formula	symmetry	system	method	remark	transition level above the bulk valence band (+1/0, at the core) [eV]
silicon carbide	F-43m, no. 216	niobium on the silicon sublattice at the Si-core 30° Shockley partial dislocation, Burgers vector 1/6⟨112⟩, line along ⟨110⟩, glide plane (111), core structure: glide set, with its core atoms paired along the line, one defect per 12.3 Å of line	DFT-r2SCAN	not checked against measurements	1.47